First-principles data

Formula & Symmetry & Method & Energy offset between the first and second valence bands [eV] \\
\hline
Ca4AsS2Br & I4/mmm & r²SCAN+rVV10 & 0.00 \\
orthorhombic AuK$_2$S$_4$Ta & Fddd, No. 70 & r²SCAN+rVV10 & 0.04 \\
orthorhombic Al$_4$O$_{10}$Sr$_3$Zn & Pca2$_1$, No. 29 & r²SCAN & 0.00 \\
monoclinic AgLaSe$_2$ & Pm, No. 6 & r²SCAN+rVV10 & 0.95 \\
Na3OCl & Pm-3m & r²SCAN & 0.00 \\
monoclinic CsLiO$_3$Sn & P2$_1$/m, No. 11 & r²SCAN & 0.08 \\
Mg3WO6 & P21/c & r²SCAN & 0.05 \\
triclinic Ag$_2$F$_3$H & P$\bar{1}$, No. 2 & r²SCAN & 0.10 \\